[optPBE-vdW] Pd2Rh2Ni (Cm) (remark: doubtful: it includes the strain energy of another functional's geometry): ΔE_mix vs. I4/m Rh4Ni and I4/m Pd4Ni = 57.43 meV/atom